Calculated properties

Al vacancy near the interface of SiO<sub>2</sub> deposited on the polar faces of Al<sub>0.25</sub>Ga<sub>0.75</sub>N, 5.8 Å into the Al0.25Ga0.75N from interface 1, the metal face, (0001), of Al0.25Ga0.75N against SiO2, at a site bonded to 4 N by TASK (remark: one site in one model; a metastable level in HSE06; a broken-symmetry spin state; the same calculation in HSE06 missed its lab check) -> defect transition level (+1/0) above E<sub>V</sub> of Al<sub>0.25</sub>Ga<sub>0.75</sub>N 0.28 eV
fluorinated monoclinic ZrO2(-111), with 18.0 F per nm², ligand transfer F* + AlCl2(CH3) → Cl* + AlFCl(CH3), which hands Cl to a top Zr atom (originally bonded to 5 F and 3 O), 1.33 nm² cell by r²SCAN+rVV10 (remark: the starting site has a lower form; the surface is metastable, as it has a lower form) -> r(Cl-Zr) at the TS, bond formed 2.51 Å, r(Al-F) at the TS, bond formed 1.83 Å, aluminum-chlorine distance in the transition-state geometry, for the bond that breaks 2.53 Å, r‡(F-Zr), shorter of two cleaved bonds 2.09 Å, F-Zr distance at the transition state, a bond that the reaction breaks, longer of two 3.39 Å, lower bound on the magnitude of the transition-state imaginary frequency 53 cm^-1